* Ni12AlGeSi2 in #139: GGA-PBE mixing enthalpy with respect to P4/mmm Ni6GeSi and P4/mmm Ni6AlSi 0.815 meV per atom